A-La₂O₃, defect pair of a zirconium dopant on a lanthanum site and a fluorine dopant on an oxygen site, in its lowest form at each charge
functional: hybrid DFT (HSE06)
remark: the supercell may bias an open shell's anisotropy; it may have changed its form; not checked against measurements
ε(+1/0) − E_VBM at -2% biaxial (001) strain: 4.739 eV

zircon-type HfSiO₄, defect pair of an yttrium dopant on a hafnium site and a fluorine dopant on an oxygen site, in its lowest form at each charge
functional: hybrid DFT (HSE06)
remark: the supercell may bias an open shell's anisotropy; a charge isn't stable at this strain; not checked against measurements
ε(+1/0) − E_VBM at -2% biaxial (001) strain: -0.048 eV